DFT results

At the r²SCAN level, an In atom (bonded to 5 O; 3.64 Å from the defect) at interstitial H (charge -1; as H on metal; nearest metals In at 1.8 Å, Ga at 2.3 Å, Ga at 2.7 Å, Zn at 2.8 Å and Zn at 3.0 Å) in amorphous phase of In-Ga-Zn-O with 4:2:3 cation stoichiometry (remark: such values missed their lab check, which had only other elements; a learned potential made the glass; usually not the lowest form at this charge) shows a quadrupole coupling C_Q of ¹¹⁵In of 351 MHz and a field-gradient asymmetry η of 0.84.
At the HSE06 level, interstitial O in amorphous InGaZnO4 (at a site where it rests at charge 0 as a peroxide ion, with O bonded to Ga at 1.88 Å, Zn at 2.07 Å, and O bonded to Zn at 2.00 Å, Zn at 2.22 Å) (remark: a learned potential made the glass; not checked against measurements, and a related check on crystals missed; a single hole may be bound too weakly; one site in one model) shows a transition level below conduction band (0/-1) of 0.61 eV and a transition level above valence band (0/-1) of 1.97 eV.
According to TASK, oxygen-vacancy–nitrogen complex near the interface of an amorphous HfO$_2$ film on amorphous InGa$_3$Zn$_2$O$_8$ (z = 0.1 Å into amorphous HfO$_2$, with z = 0 at interface 2) (remark: one site in one model; a metastable level in HSE06; the glass itself may hold the carrier; includes a wider rearrangement of the stack; its depth differs with its charge; the same calculation in HSE06 missed its lab check) has a transition level above valence band of amorphous InGa3Zn2O8 (+4/+3) of 0.81 eV.
According to RPBE on r2SCAN geometries, Rh migration by the vacancy mechanism in NiAl in Pm-3m (on Ni's site, paired with a vacancy of Ni) (remark: not checked against measurements) has a solute-vacancy binding energy (positive if they attract) of 0.02 eV.
At the scalar-relativistic r2SCAN level, an isolated pair of neutral Ru and Au atoms (lowest electronic state found, classical scattering by the repulsive part of the potential, by centre-of-mass energy) (remark: not checked against measurements) shows a momentum-transfer cross section (at 100 eV) of 5.20 Å², a momentum-transfer cross section (at 300 eV) of 3.44 Å², a momentum-transfer cross section (at 1000 eV) of 2.04 Å² and a momentum-transfer cross section (at 3000 eV) of 1.16 Å².
According to PBE0-D3(BJ)/SMD//B3LYP-D4, the splitting of the silicon model compound SiH$_2$(OH)-SiH$_2$OH at the Si-Si bond by the OH⁻ anion in water (plus 3 explicit H2O, etchant conc. 1 M, proceeding associatively) (remark: this method missed its lab check) has a Gibbs energy barrier at 25 °C (largest rise from the reactants or any minimum reached first) of 55.8 kJ/mol and a log10 of the Eyring rate per bond in s⁻¹ (25 °C, 1 mol/L of etchant) of 3.0.
At the r2SCAN+rVV10 level, a free-standing (0001) film of 3 cation layers cut from wurtzite (P63mc) AlN (bare, faces named by its polarization as cut) (remark: not checked against measurements; the film left that phase as it relaxed, and what it became depends on the search) shows a mean cation Bader charge in cation layer 1 (counted from the polarization's positive face) of 2.42 e, a mean cation Bader charge in cation layer 2 (counted from the polarization's positive face) of 2.44 e and a mean cation Bader charge in cation layer 3 (counted from the polarization's positive face) of 2.42 e.
At the transition-state theory on r2SCAN+rVV10 level, the reaction AlEt3 → AlEt2* + Et* (AlEt3 = triethylaluminium) at a full inhibitor layer of aniline (bound by aniline → C6H6N* + ½ H2; 1.9 per nm²) on bare ruthenium(0001) (1.57 nm² surface unit cell, gas-phase pressure of 10 Pa) (remark: not checked against measurements; from a constrained structure, not a true saddle; with estimated vibrations) shows a log10 of the net rate per site in s⁻¹, ignoring competing reactions (150 °C) of 4.4, a log10 of the net rate per site in s⁻¹, ignoring competing reactions (250 °C) of 4.3 and a log10 of the net rate per site in s⁻¹, ignoring competing reactions (350 °C) of 4.3.